Q: What does r2SCAN give for the (20-25) surface of Gd2Ir3Zn (space group R-3m)?
A: The surface energy is 1.7 J/m².

Task: estimate the r2SCAN result for CdKPrS4Zn (space group No. 156).
Answer: formation energy -1.5 eV per atom

Task: estimate the r2SCAN+U result for MnO6PtRh2 (space group No. 146).
Answer: formation energy -1.1 eV per atom

Task: estimate the r2SCAN result for Al6Ba6Ca2O18Sr (space group No. 166) (temperature: 600).
Answer: lattice thermal conductivity along c at 600 K by the Boltzmann equation in r2SCAN 1.10 W/(m K)

Task: estimate the r2SCAN+rVV10 result for Sb5Se8 (space group No. 216).
Answer: formation energy -0.2 eV per atom

Task: estimate the r2SCAN result for CuBe2BS4 (space group I-4).
Answer: electronic permittivity by r2SCAN 6.16

Q: What does HSEsol give for AuGaS2 (space group No. 72)?
A: The static dielectric constant is 8.

Task: estimate the anisotropic Eliashberg theory in r2SCAN result for B5CMg3 (space group No. 155).
Answer: superconducting temperature by anisotropic Eliashberg theory in r2SCAN, with any correction for spin-orbit coupling 0.0 K

Q: What does PBEsol give for CTeV2 (space group No. 194)?
A: The volume is 13 Å³ per atom.

Task: estimate the r2SCAN+rVV10 result for ordered NaSn0.5Ge0.5I1.5Br1.5 (space group No. 146).
Answer: static dielectric constant 22

Task: estimate the r2SCAN result for Al2GeO6Sr (space group No. 12).
Answer: formation energy -2.9 eV per atom

Q: What does r2SCAN give for HfO4Sn (space group No. 14)?
A: The volume is 12 Å³ per atom.

Q: What does r2SCAN give for AlSc2Tc3 (space group No. 194)?
A: The volume is 17 Å³ per atom.

Q: What does r2SCAN give for Na2Hf3S6 (space group C2/m)?
A: The bulk modulus is 52 GPa.

Task: estimate the HSEsol result for Cl17I2LiRb4Sn8Te (space group No. 1).
Answer: magnetic moment 0.0 μB per atom

Task: estimate the Meep, on r2SCAN with the gap of HSE06 result for ordered LaZr0.5Ti0.5O2N (space group No. 4).
Answer: efficiency of a flat lens's zone at 532 nm 36 %

Q: What does r2SCAN give for Y3Zr9Pt9Au3Sb16 (space group R3)?
A: The formation energy is -0.9 eV per atom.

Task: estimate the r2SCAN+DMFT at 600 K with a fixed double counting, paramagnetic, from the conductivity under 0.5 eV result for D019 Fe3Sn (double counting: fixed, bands: r2scan, kelvin: 600, wavelength: 5000).
Answer: plasma energy of the conductivity under 0.5 eV by DMFT 3.99 eV

Task: estimate the Boltzmann equation in PET-MAD, on a structure that the potential relaxed and DFT didn't result for Ge2N2O (space group No. 38) (temperature: 300).
Answer: share of the lattice thermal conductivity that is tunnelling between modes at 300 K by the Boltzmann equation in a learned potential 0.54 %, share of the heat-carrying phonons' scattering that is by four-phonon collisions at 300 K by the Boltzmann equation in a learned potential 7.5 %, free path beyond which half of the heat is carried at 300 K by the Boltzmann equation in a learned potential 84.7 nm, lattice thermal conductivity along a at 300 K by the Boltzmann equation in a learned potential 41.93 W/(m K), lattice thermal conductivity along b at 300 K by the Boltzmann equation in a learned potential 16.44 W/(m K) and lattice thermal conductivity along c at 300 K by the Boltzmann equation in a learned potential 15.00 W/(m K)

Task: estimate the r2SCAN result for CN4NbTi4 (space group No. 139).
Answer: phonon-limited resistivity at 300 K 22 μΩ cm

Q: What does HSE06, on the structure from r2SCAN+rVV10, of the electrons alone, at long wavelengths give for LiS2V (space group No. 194)?
A: The refractive index in HSE06 is 3.154 and the birefringence in HSE06 is 0.950.

Task: estimate the r2SCANh result for CaMg2P2 (space group P-3m1).
Answer: calculated band gap 2.2 eV

Task: estimate the r2SCAN, Reuss's bound at 300 K result for As4K6Mg3S12 (space group No. 220).
Answer: Reuss bulk modulus at 300 K by r2SCAN 15.9 GPa

Task: estimate the r2SCAN result for Sc20Zr7N26 (space group R3m).
Answer: density 5.06 g/cm³, energy above competing phases 9 meV/atom, cohesive energy 6.74 eV/atom and states at Fermi level 0.19 per eV per atom

Q: What does r2SCAN give for N5Sc2YZr2 (space group No. 160)?
A: The formation energy is -2.0 eV per atom.

Task: estimate the r2SCAN result for CuGaSe4Zn2 (space group No. 111).
Answer: density 5.41 g/cm³ and cohesive energy 3.18 eV/atom

Task: estimate the DD-r2SCANH with spin-orbit coupling result for chalcopyrite BeP2Sn.
Answer: calculated band gap 1.6 eV

Q: What does HSE06 give for BaLaThCu3Sb4 (space group P1)?
A: The calculated band gap is 0.5 eV.

Q: What does HSEsol give for ordered MgSe0.5S0.5 (space group No. 115)?
A: The formation energy is -1.5 eV per atom.

Q: What does r2SCAN+rVV10 give for ZnGa10Al2As2Se13 (space group Cm)?
A: The bulk modulus is 39 GPa.

Task: estimate the r2SCAN result for AlNi2Zn (space group No. 225).
Answer: magnetic moment 0.0 μB per atom

Q: What does Boltzmann equation in PET-MAD, on a structure that the potential relaxed and DFT didn't give for NaBaGeNbO6 (space group F-43m) (temperature: 300)?
A: The share of the lattice thermal conductivity that is tunnelling between modes at 300 K by the Boltzmann equation in a learned potential is 6.00 %, the share of the heat-carrying phonons' scattering that is by four-phonon collisions at 300 K by the Boltzmann equation in a learned potential is 11.0 %, the free path beyond which half of the heat is carried at 300 K by the Boltzmann equation in a learned potential is 11.2 nm, the lattice thermal conductivity along a at 300 K by the Boltzmann equation in a learned potential is 9.12 W/(m K), the lattice thermal conductivity along b at 300 K by the Boltzmann equation in a learned potential is 9.12 W/(m K) and the lattice thermal conductivity along c at 300 K by the Boltzmann equation in a learned potential is 9.12 W/(m K).